First-principles data

According to r2SCAN+rVV10, Ga1 Ni1 Zn1 (space group P4/nmm) has a magnetic moment of 0.00 μB/atom.